Task: estimate the r2SCAN+rVV10//rev-vdW-DF2 result for CH3CCHC(CH2)O on Si-terminated NiSi2(111) (remark: the same calculation in rev-vdW-DF2 missed its lab check).
Answer: formation energy (against CH4(g), H2O(g) and H2(g)) 4.80 eV

Task: estimate the RPBE//r2SCAN+rVV10 result for the reaction SiH2Cl2(g) → SiHCl2* + H* (dissociative adsorption) at the two atoms of one dimer (bare Ge and bare Ge) on 2×1-reconstructed Ge(001), otherwise Cl-terminated (lateral cell area of 2.56 nm²) (remark: r2SCAN+rVV10 missed its lab check on barriers).
Answer: activation barrier (from the adsorbed state) 0.86 eV, transition-state energy (relative to the separated reactants) 0.91 eV, reverse barrier 1.39 eV and overall barrier (largest rise from any state to a later one) 0.91 eV

Task: estimate the ωB97M-V/SMD//B3LYP-D4 with no outer waters result for C6H8N3O2⁻ binding to [Al(H2O)6]³⁺ in water to give [Al(C6H8N3O2)(H2O)3]²⁺ with release of 3 H2O (ligand, in any protonation state: L-histidinate) (remark: this method missed its lab check; the method's mean absolute error on like measurements is 8.1 log units).
Answer: log10 of the binding constant at 25 °C 26.2 and standard Gibbs energy of reaction at 25 °C -149.6 kJ/mol

Task: estimate the transition-state theory on ωB97M-V//r2SCAN+rVV10 result for the reaction O-H* + RuCpEt(CO)2 → O-Ru(C5H5)(CO)2* + C2H6 (RuCpEt(CO)2 = dicarbonyl(cyclopentadienyl)(ethyl)ruthenium) at a full inhibitor layer of (dimethylamino)trimethylsilane (bound by SiMe3(NMe2) + H* → SiC3H9* + C2H7N; 2.8 per nm²) on a-SiO2 with a surface OH coverage of 4.1 per nm² (surface cell area 1.45 nm², p = 10 Pa) (remark: not checked against measurements; from a constrained structure, not a true saddle; one patch of a glass that a learned potential made; the slab has a lower form; with estimated vibrations).
Answer: log10 of the rate constant of the reaction from the adsorbed state in s⁻¹ (250 °C) -21.2

Task: estimate the DFT-HSE06 result for Ru on Ti's site in tetragonal PbTiO3 (P4mm).
Answer: zero phonon line (hole capture at charge -1) 1.96 eV, relaxation energy (hole capture at charge -1) 0.89 eV, mean phonon energy (hole capture at charge -1) 70 meV, classical barrier to nonradiative capture (hole capture at charge -1) 0.32 eV, emission peak if radiative (hole capture at charge -1) 1.07 eV and emission width at 300 K (hole capture at charge -1) 0.63 eV

Task: estimate the DFT-HSE06 result for an antimony-for-hafnium substitution (SbHf) in ordered Hf0.5Zr0.5O2 (No. 7) (polar orthorhombic phase, Hf and Zr in alternate (001) planes, charge -2, spin 1/2, about C1 symmetry, nucleus: Zr with 7 O at 2.13 to 2.35 Å, with the most spin) (remark: this charge is never the stable one; a lower, rearranged state exists).
Answer: net spin on the atom (in its Voronoi cell) 0.294 electrons, net s spin on the atom (in its PAW sphere) 0.024 electrons, net d spin on the atom (in its PAW sphere) 0.213 electrons and net f spin on the atom (in its PAW sphere) 0.001 electrons

Task: estimate the rev-vdW-DF2 result for the (111) surface plane of Cu-Al compound CuAl (No. 12) (outer planes as cut: Al2/Cu2/Al2/Cu at depths of 0.0/0.4/0.7/1.5 Å, axes: 12.1 × 4.1 × 6.9 Å) (remark: not checked against measurements).
Answer: work function 4.4 eV

Task: estimate the B2GP-PLYP-D3(BJ)//ωB97X-D3(BJ) result for the gas-phase dissociation Ta(CF3)Cl4 → Ta(CF3)Cl3 + Cl (remark: not checked against measurements).
Answer: bond dissociation energy at 0 K 3.83 eV

Task: estimate the ωB97M-V//ωB97X-D3(BJ) result for the gas-phase DI process e⁻ + ZnCl(O2CH) → 2e⁻ + ZnCl⁺ + O2CH (remark: not checked against measurements).
Answer: thermochemical threshold energy at 0 K 13.33 eV

Q: What does DFT-r2SCAN give for the oxygen vacancy near the interface of nitridation-treated SiO2 on the polar surfaces of 4H-SiC (5.4 Å inside amorphous SiO2 from interface 2 between nitrided SiO2 and the (000-1) C face of 4H-SiC, 2-fold Si-coordinated site) (remark: one site in one model; a lower state of another sort isn't counted; not converged with the cell's size; the same calculation in HSE06 missed its lab check)?
A: The transition level above valence band of 4H-SiC (+2/0) is 0.27 eV.

Q: What does DFT-r2SCAN give for an O atom (of a hydroxyl; neighbours In at 2.15 Å (which has 5 O), In at 2.18 Å (6 O), In at 2.43 Å (7 O); H at 0.978 Å; 0.98 Å from the defect) at interstitial H (charge +1; as a hydroxyl; nearest metals In at 2.6 Å, In at 2.7 Å, In at 2.8 Å, Ga at 2.8 Å and Zn at 2.9 Å) in amorphous InGaZnO4 (cooled at 270 K/ps) (remark: such values missed their lab check; a learned potential made the glass; includes a lasting rearrangement of the glass)?
A: The quadrupole coupling C_Q of ¹⁷O is -5.17 MHz and the field-gradient asymmetry η is 0.61.

Q: What does r2SCAN+rVV10 give for ZrO2 with the monoclinic P21/c structure, Al acceptors on 6.25% of the cation sublattice, O-site vacancies (1.56%) providing charge compensation (ε_xx = ε_yy = -1% referred to the polar phase's (001) plane, this phase's own lowest-energy orientation, one SQS realization, Zr30Al2O63)?
A: The density is 5.762 g/cm³ and the effective polar phonon frequency is 357 cm-1.

Task: estimate the a collision-limit estimate on PBE0-D3(BJ) result for the gas-phase reaction Hf(OH)2 → Hf(OH) + OH (remark: not checked against measurements; spin-orbit coupling is treated only roughly).
Answer: log10 of an upper bound on the high-pressure rate constant in s⁻¹ (200 °C) -42.2, log10 of an upper bound on the high-pressure rate constant in s⁻¹ (300 °C) -31.8 and log10 of an upper bound on the high-pressure rate constant in s⁻¹ (400 °C) -24.5

Q: What does HSE06+rVV10 on r2SCAN+rVV10 geometries give for single Au atom on free-standing monolayer 1H-MoS2 with one S of the top layer substituted by O (remark: not checked against measurements)?
A: The barrier to pass through the sheet from where it lands (from above) is 5.25 eV and the barrier to pass through the sheet from where it lands (from below) is 5.28 eV.

Q: What does r2SCAN+rVV10//rev-vdW-DF2 give for the surface reaction PF(ads) → F(ads) + P(ads) on Rh(211) (remark: not checked against measurements; the slab's lower magnetic state isn't used)?
A: The reaction energy (each species adsorbed separately) is 0.00 eV.

Q: What does ωB97X-D3(BJ) give for gaseous AsHF⁺ (singlet, cation of: fluorohydridoarsenic)?
A: The zero-point energy is 0.245 eV.